formula, system, theory, remark, result
amorphous In-Ga-Zn oxide (In:Ga:Zn = 2:3:1), "Ga atom (bonded to 4 O; 3.45 Å from the defect) at an O vacancy holding one H (charge +1; as H on metal; the missing O was bonded to 1 In, 1 Ga and 1 Zn; nearest metals In at 1.7 Å, Zn at 2.1 Å, Ga at 2.4 Å, In at 3.2 Å and In at 3.4 Å)", HSE06 on r2SCAN geometries, such values missed their lab check; a learned potential made the glass; includes a lasting rearrangement of the glass, C_Q (e²qQ/h) of ⁷¹Ga -14.6 MHz
amorphous Ga-Zn mixed oxide with a molar Ga-to-Zn ratio of 5:1, "Ga atom (neighbours O at 1.80, 1.86 and 1.94 Å; H at 1.55 Å; nearest metal Ga at 2.84 Å; 1.55 Å from the defect) at interstitial H (charge -1; as H on metal; nearest metals Ga at 1.5 Å, Zn at 2.1 Å, Ga at 2.5 Å, Ga at 2.8 Å and Ga at 2.9 Å)", LAK on r2SCAN geometries, such values missed their lab check; a learned potential made the glass; usually not the lowest form at this charge, C_Q (e²qQ/h) of ⁷¹Ga 26.2 MHz; asymmetry parameter of the nuclear quadrupole interaction 0.38
amorphous In-Ga mixed oxide with a molar In-to-Ga ratio of 1:1, "Ga atom (bonded to 4 O; 3.22 Å from the defect) at an O vacancy holding one H (charge -1; as H on metal; the missing O was bonded to 1 In and 2 Ga; nearest metals Ga at 1.6 Å, Ga at 1.6 Å, In at 2.3 Å, In at 3.4 Å and Ga at 3.6 Å)", DFT-r2SCAN, "such values missed their lab check; a learned potential made the glass; metals trap two of the electrons, and in HSE06 such forms are almost never as stable as charge +1", C_Q (e²qQ/h) of ⁷¹Ga 16.0 MHz; asymmetry parameter of the nuclear quadrupole interaction 0.72
amorphous Ga-Zn mixed oxide with a molar Ga-to-Zn ratio of 2:1, "Ga atom (with a share of the trapped electrons; neighbours O at 1.91, 1.91, 2.04 and 2.28 Å; nearest metal Ga at 2.46 Å; 4.2 Å from the defect) at interstitial H (charge -1; as a hydroxyl; nearest metals Zn at 2.4 Å, Ga at 2.4 Å, Ga at 2.4 Å, Zn at 2.5 Å and Ga at 2.6 Å)", DFT-r2SCAN, such values missed their lab check; a learned potential made the glass; metals trap two of the electrons; includes a lasting rearrangement of the glass, C_Q (e²qQ/h) of ⁷¹Ga -24.5 MHz; asymmetry parameter of the nuclear quadrupole interaction 0.52